Calculated properties

Calculations on Cr6GaSi in Pm-3 with r2SCAN (remark: With all its spins parallel, the crystal lies 53 meV per spin above this order in r2SCAN, which is far less than in the model. So its spins don't follow the model, and none of these values can be relied on) yield a Weiss temperature θ_W of -3430 K.

Calculations on Ba3NiGe2O8 in P-3m1, no. 164 with r2SCAN+U yield a Weiss temperature θ_W of -15 K.